DFT (PBEsol) predicts that Ta impurity at the hcp Ru (10-12)[1-210] symmetric tilt GB (1.46 solute atoms/nm²) (remark: the same calculation in r2SCAN missed its lab check) has a most negative segregation energy among the sites, from the most stable site in bulk Ru (negative = attractive) of -0.56 eV.